Computed values

La3NbO7 (Cmcm, orthorhombic) | r2SCAN (remark: has imaginary modes) | maximum imaginary frequency in the phonon spectrum (given as negative): -61 cm^-1 | highest phonon frequency ω_max: 809 cm^-1
Ba4Nb3O12 (P63mc, hexagonal) | r2SCAN (remark: has imaginary modes) | maximum imaginary frequency in the phonon spectrum (given as negative): -31 cm^-1
CaV4O8 (Cm, monoclinic) | r2SCAN+U (remark: has imaginary modes) | maximum imaginary frequency in the phonon spectrum (given as negative): -33 cm^-1 | highest phonon frequency ω_max: 729 cm^-1 | maximum longitudinal phonon frequency at the Gamma point: 722 cm^-1
SrSn2S4 (Pnma, orthorhombic) | r2SCAN+rVV10 (remark: has imaginary modes) | maximum imaginary frequency in the phonon spectrum (given as negative): -22 cm^-1 | highest phonon frequency ω_max: 381 cm^-1 | maximum longitudinal phonon frequency at the Gamma point: 380 cm^-1
K6Co2O5 (P42/mnm) | r2SCAN+U (remark: has imaginary modes) | maximum imaginary frequency in the phonon spectrum (given as negative): -30 cm^-1 | highest phonon frequency ω_max: 671 cm^-1 | maximum longitudinal phonon frequency at the Gamma point: 669 cm^-1
Ta2VO6 (P-31m, trigonal) | r2SCAN+U (remark: has imaginary modes) | maximum imaginary frequency in the phonon spectrum (given as negative): -41 cm^-1 | highest phonon frequency ω_max: 735 cm^-1
CuHfF6 (C2/m) | r2SCAN (remark: has imaginary modes) | maximum imaginary frequency in the phonon spectrum (given as negative): -47 cm^-1 | highest phonon frequency ω_max: 674 cm^-1
Cd3ZnO4 (Cmmm) | r2SCAN (remark: has imaginary modes) | maximum imaginary frequency in the phonon spectrum (given as negative): -26 cm^-1